First-principles data

HSE06 on r2SCAN geometries gives a Zn atom (bonded to 4 O; 3.87 Å from the defect) at an O vacancy holding two H (charge +2; as one H on metal and a hydroxyl; the missing O was bonded to 2 In and 2 Zn; nearest metals Zn at 1.9 Å, In at 2.0 Å, In at 2.3 Å, Zn at 3.0 Å and Zn at 3.5 Å) in amorphous In-Zn mixed oxide with a molar In-to-Zn ratio of 1:2 (remark: such values missed their lab check; a learned potential made the glass) a C_Q(⁶⁷Zn) of -7.1 MHz.
DFT-r2SCAN predicts that an Co atom inserted into amorphous Si2N2O (E_F = E_g/2 above the VBM) (remark: not checked against measurements; a learned potential made the glass; the guest binds to a flaw of the glass in some cells) has an energetically favored charge state of 0.00 e.
DFT-PBEsol gives substitutional C on the Si site in β-Si3N4 (charge state -2, C relaxed off-center) a minimum principal value of the onsite force-constant tensor Φ_ii of the carbon atom of 19.5 eV/Å², a C self-force constant in the principal direction of intermediate stiffness of 25.8 eV/Å² and a maximum principal value of the onsite force-constant tensor Φ_ii of the carbon atom of 31.5 eV/Å².
r2SCAN-D4//ωB97M-V gives the gas-phase reaction BH2(NMe2) → BH3 + MeN=CH2 (remark: not checked against measurements; the saddle lies below the separated products) an enthalpy of activation at 298 K (one step) of 222.5 kJ/mol.
ωB97M-V//PBE0-D3(BJ) gives the gas-phase reaction Y(OMe)3 → YH(OMe)2 + HCHO (remark: not checked against measurements; the saddle lies below the separated products) an enthalpy of activation at 298 K (one step) of 178.6 kJ/mol, a single-step Gibbs free energy barrier at 298 K and 1 bar of 185 kJ/mol, a single-step Gibbs free energy barrier at 500 K and 1 bar of 189 kJ/mol and a single-step Gibbs free energy barrier at 700 K and 1 bar of 192 kJ/mol.
r2SCAN-D4//ωB97X-D3(BJ) predicts that the gas-phase reaction e + WH2F3 → WHF3 + H⁺ + 2e (remark: not checked against measurements) has a thermodynamic threshold energy at 0 K of 15.87 eV.
ωB97M-V//ωB97X-D3(BJ) gives the gas-phase dissociation AlF(OH)2⁻ → Al(OH)2 + F⁻ (remark: not checked against measurements) a reaction energy for dissociation at 0 K of 3.63 eV.
rev-vdW-DF2 predicts that adsorbed CHNC(CH3)NC on Ru(0001) has a shortest C-Ru distance (adsorbate C, surface Ru) of 2.03 Å, a shortest N-Ru distance (adsorbate N, surface Ru) of 2.00 Å, a length of the longest C-N bond within the adsorbed species of 1.37 Å and a C-C bond length of the adsorbed species of 1.49 Å.
HSE06 (relaxed in HSE06) gives O at an interstitial site in amorphous In-Ga-Zn oxide (In:Ga:Zn = 1:1:4 at. ratio) (at a site where it rests at charge 0 as a peroxide ion, with O bonded to Zn at 2.09 Å, Zn at 2.48 Å, In at 2.58 Å, and O bonded to Zn at 2.07 Å, In at 2.20 Å, In at 2.23 Å, Fermi level at the conduction band minimum, against ½O2) (remark: a learned potential made the glass; not checked against measurements, and a related check on crystals missed; one site in one model) an E_form, charge state 0 of 1.20 eV, an E_form, charge state -1 of 0.30 eV and an E_form, charge state -2 of -0.80 eV.
TASK on r2SCAN+rVV10 geometries gives a wurtzite-structured AlN(0001) thin film with rhenium (0001) top and bottom electrodes shorted together (8 cation planes thick, hcp Re strained to fit the film, abrupt single-domain model) (remark: not checked against measurements) an electric field in the film perpendicular to the interfaces (positive in the polarisation direction) of 1.3 MV/cm.
PBE0-D3(BJ) predicts that the gas-phase reaction SiCl2(NH2)2 → SiCl(NH2)2 + Cl has a r(Si-Cl), leaving ligand, reactant geometry of 2.057 Å, a total Wiberg-Mayer bond order to the leaving ligand of 0.84, a k_rel (relaxed force constant) of the bond undergoing dissociation of 266 N/m, a net charge on the dissociating ligand in the undissociated reactant from Bader analysis of -0.78 e and an electronic dissociation energy to unrelaxed fragments of 480 kJ/mol.
ωB97M-V//r2SCAN+rVV10 gives the reaction O-H* + AlCl3 → O-AlCl2* + HCl (first ligand exchange) on amorphous HfO2 with 6.7 OH per nm² (1.19 nm² cell) (remark: r2SCAN+rVV10 missed its lab check on barriers; a higher saddle may lie on the way; a more strongly bound state lies off this path; one patch of a glass that a learned potential made) an activation barrier from the adsorbed state of 0.91 eV and an overall kinetic barrier for reaction and desorption (largest cumulative climb between any state and a later one) of 1.01 eV.